Simulation summary

- ordered Cd₀.₂Zn₀.₈S (010) in Imm2, 9.6 Å slab: HISS IP 7.00 eV
- SnPb₂Mg₂S₅ (11-20) in R3m, 5.9 Å slab: vdW-DF2 IP 4.99 eV
- lanthanum diarsenide (LaAs₂) in P2₁/c, (001) surface, 15.2 Å slab: r²SCAN IP 3.64 eV
- ordered Ga₀.₈Al₀.₂P₀.₆As₀.₄ (11-20) in R3m, 7.8 Å slab: TM IP 5.33 eV
- 6H-lead iodide, freestanding sheet, 1L: PBE0@PBE IP 7.24 eV
- BaHOBr (010) in Pnma, 8.6 Å slab: LDA IP 6.40 eV
- CdPb₂O₂I₂, nitrogen at the oxygen position (N_O) in a sheet, 1 out of 10: r²SCAN+rVV10 IP 5.78 eV
- SrCu2SiS4 in I-42m, (100) surface, 9.2 Å film: HSE IP 5.71 eV
- SrGeOSe₂ (100) in P2₁2₁2₁, 4.6 Å slab: GGA-PBEsol IP 5.56 eV
- TlAgI₂ (100) in I4/mcm, 4.1 Å slab: r²SCAN IP 5.86 eV
- YHSe₂ in P2₁/m, freestanding sheet, 1L: HLE17 IP 7.50 eV
- InSeO₃F (100) in P-1, 8.2 Å slab: GGA-PBEsol IP 7.64 eV